When a Si vacancy with added 4 H near the interface of SiO2 on the polar faces of 4H-SiC (in the 4H-SiC, 0.7 Å away from interface 1 with SiO2, Si face (0001)) is calculated with HSE06 (remark: one site in one model; a metastable level; the defect moves or rebonds away from this site; includes a wider rearrangement of the stack; its depth differs with its charge; this method missed its lab check), the thermodynamic transition level ε(+4/+3) relative to the 4H-SiC valence band maximum is 0.03 eV.